Computed values

DFT-r2SCAN run on Sr2PtP3 (Fmmm) finished: mean atomic volume = 22.4 Å³ per atom
r2SCAN+rVV10 run on Si₂C₂H₃Cl₅ (P1̄) finished: energy above the hull (EAH) = 32 meV atom⁻¹, atomisation energy per atom = 4.10 eV/atom, calculated density = 1.96 g/cc